ordered GaAs0.75P0.25 (space group P-43m, No. 215)
functional: GGA-PBE
energy of mixing from GaP and GaAs in the F-43m structure: 6.761 meV/atom